compound; symmetry; case; method; remark; result
NiSe2 (nickel diselenide); Fd-3m; (110)-oriented surface, spin-restricted; r²SCAN+rVV10; -; E_vac − E_F 5.05 eV
Ni2MgPr2; P4/mbm; (310)-oriented surface, spin-restricted; DFT-r2SCAN; -; specific surface energy 1.07 J m-2
MgNi2GaGe; P3m1; (10-10) surface, no spin; DFT-r2SCAN; -; specific surface energy 1.29 J m-2
rock-salt yttrium monosulfide; -; -; r²SCAN+rVV10; -; total magnetic moment per atom 0.00 μB/atom
GaIr2B; Amm2; -; DFT-r2SCAN; -; formation energy -0.27 eV/atom
GeO2, doped with 10^15.6 cm⁻³ Al, grown at 1000 °C with anion share 1 and 10^0 bar of hydrogen, annealed at 1000 °C; -; -; VASP (PBEsol with hybrid band edges); hydrogen from H2 or its compound with the anion, whichever gives it the lower chemical potential; thermal ionisation energy of the acceptor 0.313 eV
Bi3Pd2Ni2Sb; Pmm2; (001)-oriented surface; PET-MAD (on structures that it relaxed, not DFT); -; activation energy for dissociative chemisorption of H2(g) (ML potential energies and geometries) 0.00 eV
AuPt4IrHf2; P-62m; -; DFT-r2SCAN; -; calculated E_g 0.00 eV
HfO2: polar orthorhombic HfO2 with 2 Si and 2 H added, and 2 Hf removed, structure 39e713; -; -; DFT-r2SCAN; -; E − E_start -3.07 eV
stillwellite-type BaBAsO5; -; -; DFT-r2SCAN; -; total magnetic moment per atom 0.00 μB/atom
Si: silicon with 2 O and 2 P added, and 2 Si removed, in charge state +1, structure 9be7f8; -; -; our DFT code (PBEsol); -; E − E_start -1.66 eV
Cd4BeTe5; Imm2; -; r²SCAN with spin-orbit coupling; -; "r2SCAN Rashba coefficient α_R at the CBM 0.12 eV Å; r²SCAN single-axis weight of the spin polarisation at the bottom of the conduction band 93 %; overall single-axis fraction of the CBM spin texture (r2SCAN) 93 %; valley splitting at the valence band maximum (r2SCAN) 0.000 meV"
CuNdKO3; C2/m; -; DFT-r2SCAN; 4f moments left out; total magnetic moment per atom 0.00 μB/atom
AlGaIn2O6; Pm; -; DFT-r2SCAN; -; total magnetic moment per atom 0.00 μB/atom
AcCuO2; R-3m; interstitial O; DFT-r2SCAN; -; "binding energy (BE) of one additional O atom 0.93 eV; excess volume of the cell with one added O atom over the pristine cell -0.9 Å³; change in total cell magnetisation on addition of one oxygen atom 0.00 Bohr magnetons; magnitude of the relaxation volume of a single O interstitial 0.9 Å³"
LaYHf2Be5; P-3m1; (0001) surface; DFT-r2SCAN; -; specific surface energy 0.76 J m-2
CsN2; Immm; -; r²SCAN+rVV10; -; "mass density 3.64 g/cm^3; E_coh per atom 3.75 eV/atom; total DOS at the Fermi energy 0.451 per eV per atom"
BiAl3O6; P-3; -; r²SCAN+D4; -; total magnetic moment per atom 0.00 μB/atom
La2Au; Pnma; (101) surface; DFT-PBE; -; specific surface energy 0.84 J m-2
LaDySi; Pnma; (112) surface; DFT-r2SCAN; -; specific surface energy 1.02 J m-2
MgSrBaSi2; Amm2; -; DFT-r2SCAN; -; cell volume per atom 28.3 Å³/atom
antiperovskite Pd3YB; -; -; r²SCAN+rVV10; -; cell volume per atom 15.6 Å³/atom
YKTe2; R-3m; H at an interstitial site (H_i); the study of a defect in HSE06 (on r²SCAN+rVV10's structures); -; "donor ionisation energy E_C − E_D calculated with HSE06 0.98 eV; HSE06 defect acceptor level above the VBM 0.99 eV; deepest defect level from the nearest band edge (HSE06) 0.98 eV"
Ir2RhTe6; P-1; -; DFT-r2SCAN; -; "mass density 9.11 g/cm^3; formation energy ΔE_cp relative to the most competing phases 38 meV atom⁻¹; E_coh per atom 4.05 eV/atom; total DOS at the Fermi energy 0.21 per eV per atom"